Calculated properties

Task: estimate the r2SCAN result for La2PdO5 [I4/m].
Answer: single-crystal elastic constant C16 -12.7 GPa